orthorhombic BaMg$_{2}$Cu$_{3}$ (space group Cmmm) by DFT-r2SCAN → magnetic moment per atom 0.0 Bohr magnetons per atom
alpha-FeSi$_{2}$ by DFT-r2SCAN (remark: the magnetic order is undecided) → magnetic moment per atom 0.0 Bohr magnetons per atom